Computed values

Q: What does hybrid DFT (HSE06) give for a Se-on-Zn antisite defect (SeZn) in MgZnSe2 (space group Pmn21) (remark: further charges may be stable)?
A: The (2+/+) thermodynamic transition level above the valence band edge is 0.29 eV, the (2+/+) thermodynamic transition level below the conduction band edge is 2.72 eV, the (+/0) thermodynamic transition level above the valence band edge is 0.66 eV, the (+/0) thermodynamic transition level below the conduction band edge is 2.35 eV, the (0/2-) thermodynamic transition level above the valence band edge is 2.01 eV and the (0/2-) thermodynamic transition level below the conduction band edge is 1.00 eV.